DFT results

Q: What does r2SCAN+rVV10 give for a Si atom (in F2Si; bonded to 2 F, and to N and Si of the surface) of reacted SiF2 (turned into F2H2NSi (with NH2 from the slab, on Si)) on β-Si3N4(0001) with 6.0 NH2 and 6.0 NH per nm² (coverage 0.67 per nm²) (remark: other products may be lower)?
A: The shortest bond length Si-F is 1.61 Å, the longest bond length Si-F is 1.62 Å, the bond length Si-N (to the surface) is 1.70 Å, the bond length Si-Si (to the surface) is 2.33 Å and the height above the adsorbate-free surface's top heavy atom is 0.6 Å.

Q: What does r2SCAN+rVV10 give for a Si atom (bonded to 2 F, and to O and Ir of the surface) of intact adsorbed SiF2 on Ir(111), with a quarter layer of O in fcc hollows (2×2) (coverage 0.98 per nm²) (remark: a bond of the surface opens)?
A: The shortest bond length Si-F is 1.58 Å, the longest bond length Si-F is 1.59 Å, the bond length Si-O (to the surface) is 1.63 Å, the bond length Si-Ir (to the surface) is 2.36 Å and the height above the adsorbate-free surface's top heavy atom is 1.0 Å.

Q: What does r2SCAN+rVV10 give for a Si atom (bonded to 2 F, and to 3 Ru of the surface) of intact adsorbed SiF2 on bare Ru(0001) (coverage 0.99 per nm²)?
A: The shortest bond length Si-F is 1.59 Å, the longest bond length Si-F is 1.62 Å, the shortest bond length Si-Ru (to the surface) is 2.36 Å, the longest bond length Si-Ru (to the surface) is 2.83 Å and the height above the adsorbate-free surface's top heavy atom is 1.9 Å.

Task: estimate the r2SCAN+rVV10 result for a Si atom (bonded to 4 F, and to W of the surface) of intact adsorbed SiF4 on W(110) (clean surface) (areal coverage of 0.88 per square nanometer) (remark: partly dissociated, with a bond stretched by over 18%; at best metastable, as a reacted form is lower).
Answer: shortest bond length Si-F 1.58 Å, longest bond length Si-F 1.84 Å, bond length Si-W (to the surface) 2.55 Å and height above the adsorbate-free surface's top heavy atom 2.2 Å

Q: What does r2SCAN+rVV10 give for a Si atom (bonded to 4 F, and to 2 O of the surface) of intact adsorbed SiF4 on pristine surface of amorphous InGaZnO₄ (areal coverage of 0.86 per square nanometer) (remark: one small patch, and a learned potential made the glass)?
A: The shortest bond length Si-F is 1.60 Å, the longest bond length Si-F is 1.74 Å, the shortest bond length Si-O (to the surface) is 1.76 Å, the longest bond length Si-O (to the surface) is 1.90 Å and the height above the adsorbate-free surface's top heavy atom is 0.0 Å.

Q: What does r2SCAN+rVV10 give for a Si atom (bonded to 2 F, and to O of the surface) of intact adsorbed SiF2 on α-cristobalite SiO₂(101) surface with 4.9 single silanol groups per nm² (areal coverage of 0.61 per square nanometer) (remark: at best metastable, as a reacted form is lower)?
A: The shortest bond length Si-F is 1.64 Å, the longest bond length Si-F is 1.65 Å, the bond length Si-O (to the surface) is 2.07 Å and the height above the adsorbate-free surface's top heavy atom is 1.9 Å.

Q: What does r2SCAN+rVV10 give for a Si atom (bonded to 4 F, and to 2 O of the surface) of intact adsorbed SiF4 on a-HfO₂ functionalized with OH at 6.7 groups/nm² (areal coverage of 0.84 per square nanometer) (remark: one small patch, and a learned potential made the glass)?
A: The shortest bond length Si-F is 1.63 Å, the longest bond length Si-F is 1.80 Å, the shortest bond length Si-O (to the surface) is 1.80 Å, the longest bond length Si-O (to the surface) is 1.84 Å and the height above the adsorbate-free surface's top heavy atom is -0.3 Å.

Task: estimate the r2SCAN+rVV10 result for a Si atom (bonded to 4 F, and to 2 Ru of the surface) of intact adsorbed SiF4 on bare RuAl(110) (coverage 1.00 per nm²) (remark: partly dissociated, with a bond stretched by over 18%; at best metastable, as a reacted form is lower).
Answer: shortest bond length Si-F 1.58 Å, longest bond length Si-F 1.87 Å, shortest bond length Si-Ru (to the surface) 2.37 Å, longest bond length Si-Ru (to the surface) 2.77 Å and height above the adsorbate-free surface's top heavy atom 2.0 Å

Q: What does r2SCAN+rVV10 give for a Si atom (in F3Si; bonded to 3 F, and to Si of the surface) of reacted SiF4 (split into F3Si (on Si) and F (on Si)) on bare Si(100) slab with p(2×2) dimer buckling (areal coverage of 0.85 per square nanometer) (remark: other products may be lower)?
A: The shortest bond length Si-F is 1.58 Å, the longest bond length Si-F is 1.59 Å, the bond length Si-Si (to the surface) is 2.31 Å and the height above the adsorbate-free surface's top heavy atom is 1.7 Å.